Calculated properties

With PET-OMat-S (machine-learned potential), we obtain for the (010) surface of PbSn2Te3 (space group Immm) (15.9 Å film) a specific surface energy of 0.14 J m-2. Calculations on AuCu2(001) surface (space group I41/amd, #141) (d_slab = 11.5 Å) with optB86b-vdW (remark: doubtful: it includes the strain energy of another functional's geometry) yield a specific surface energy of 1.33 J m-2. Calculations on NbCo2Ni(0001) surface (space group R-3m, #166) (d_slab = 18.5 Å) with DFT (PBEsol) yield a specific surface energy of 3.09 J m-2. Calculations on TiRhCoZn(110) surface (space group F-43m, #216) (d_slab = 10.4 Å) with PET-OMat-S (machine-learned potential) yield a specific surface energy of 1.97 J m-2. Calculations on the (110) surface of V4CrMn3 (space group P4/mmm) (8.0 Å film) with SevenNet-0 (machine-learned potential) yield a specific surface energy of 2.87 J m-2. With HSE06 hybrid DFT, we obtain for the (101) surface of Zr4CuGa (space group P4/mcc) (8.1 Å film) (remark: doubtful: it includes the strain energy of another functional's geometry) a specific surface energy of 1.68 J m-2. With PET-OMat-S (machine-learned potential), we obtain for the (100) surface of In5P2AsSb2 (space group Imm2) (4.4 Å film) a specific surface energy of 0.34 J m-2. With HISS, we obtain for Mg2PdSn2(001) surface (space group I41/amd, #141) (d_slab = 9.8 Å) (remark: doubtful: it includes the strain energy of another functional's geometry) a specific surface energy of 0.87 J m-2. Calculations on MoNiCu2(110) surface (space group P4mm, #99) (d_slab = 3.7 Å) with HSE12s (remark: doubtful: it includes the strain energy of another functional's geometry) yield a specific surface energy of 1.90 J m-2. Calculations on TiMo3(110) surface (space group Fm-3m, #225) (d_slab = 8.8 Å) with r²SCAN+SOC yield a specific surface energy of 2.71 J m-2. Calculations on the (100) surface of Sr2Pt4Si3 (space group I-4m2) (4.1 Å film) with DFT (PBEsol) yield a specific surface energy of 1.19 J m-2. Calculations on Nb10Mo(001) surface (space group C2/m, #12) (d_slab = 6.2 Å) with HSE06 hybrid DFT (remark: doubtful: it includes the strain energy of another functional's geometry) yield a specific surface energy of 2.62 J m-2. Calculations on MoAl(001) surface (space group Fd-3m, #227) (d_slab = 6.2 Å) with HSE06 hybrid DFT (remark: doubtful: it includes the strain energy of another functional's geometry) yield a specific surface energy of 2.46 J m-2. Calculations on LaZr8(001) surface (space group I4/mmm, #139) (d_slab = 4.5 Å) with PET-OMAD-S (machine-learned potential) yield a specific surface energy of 1.09 J m-2. Calculations on the (11-20) surface of Np2NSb (space group R-3m) (5.0 Å film) with DFT-LDA (remark: doubtful: it includes the strain energy of another functional's geometry) yield a specific surface energy of 1.54 J m-2. Calculations on Sc2S2Se(100) surface (space group Immm, #71) (d_slab = 11.1 Å) with DFT (PBEsol) yield a specific surface energy of 1.03 J m-2. Calculations on ordered W0.6Mo0.4(010) surface (space group Fmmm, #69) (d_slab = 8.9 Å) with SevenNet-l3i5 (machine-learned potential) yield a specific surface energy of 2.92 J m-2. Calculations on Nb4VGe3(101) surface (space group I4/mcm, #140) (d_slab = 11.2 Å) with HSE06 hybrid DFT (remark: doubtful: it includes the strain energy of another functional's geometry) yield a specific surface energy of 2.15 J m-2. Calculations on Y3Rh(100) surface (space group Pnma, #62) (d_slab = 7.1 Å) with PET-OMAD-S (machine-learned potential) yield a specific surface energy of 1.16 J m-2. Calculations on BaAl2Ge2(100) surface (space group I4/mmm, #139) (d_slab = 6.4 Å) with DFT-LDA (remark: doubtful: it includes the strain energy of another functional's geometry) yield a specific surface energy of 0.89 J m-2. With r2SCAN meta-GGA, we obtain for V2Pt(101) surface (space group I4/mmm, #139) (d_slab = 12.9 Å) a specific surface energy of 2.60 J m-2. With MS-B86bl, we obtain for Ni4AgS8(001) surface (space group F-43m, #216) (d_slab = 4.8 Å) (remark: doubtful: it includes the strain energy of another functional's geometry) a specific surface energy of 0.21 J m-2. With MACE-MPA-0 (machine-learned potential), we obtain for the (001) surface of Mo2IrNiGe2 (space group P-4m2) (18.9 Å film) a specific surface energy of 1.82 J m-2. Calculations on ordered Ge0.5Si0.5O2(001) surface (space group P21/c, #14) (d_slab = 9.4 Å) with r2SCAN meta-GGA yield a specific surface energy of 1.91 J m-2. With r2SCAN meta-GGA, we obtain for the (001) surface of Pd8AgZn2 (space group Immm) (11.9 Å film) a specific surface energy of 1.63 J m-2. Calculations on the (100) surface of Ti4Co (space group I4/m) (14.0 Å film) with BEEF-vdW (remark: doubtful: it includes the strain energy of another functional's geometry) yield a specific surface energy of 2.16 J m-2. Calculations on the (010) surface of Sc2Zr2O7 (space group C2/m) (8.9 Å film) with HSE12 (remark: doubtful: it includes the strain energy of another functional's geometry) yield a specific surface energy of 1.10 J m-2. With HSE06 hybrid DFT, we obtain for BaPtAl2(001) surface (space group Cmcm, #63) (d_slab = 3.7 Å) (remark: doubtful: it includes the strain energy of another functional's geometry) a specific surface energy of 1.05 J m-2. Calculations on Nb2W6Mo3(110) surface (space group C2/m, #12) (d_slab = 13.2 Å) with PET-OMAD-S (machine-learned potential) yield a specific surface energy of 3.27 J m-2. With DFT (PBEsol), we obtain for ZrSbSe(100) surface (space group Immm, #71) (d_slab = 3.8 Å) a specific surface energy of 0.95 J m-2. Calculations on IrAgGe2(100) surface (space group Pmn21, #31) (d_slab = 7.4 Å) with MACE-MPA-0 (machine-learned potential) yield a specific surface energy of 0.71 J m-2. With PET-MAD-S 1.6 (machine-learned potential), we obtain for BeHgS2(010) surface (space group Pmn21, #31) (d_slab = 7.6 Å) a specific surface energy of 0.33 J m-2.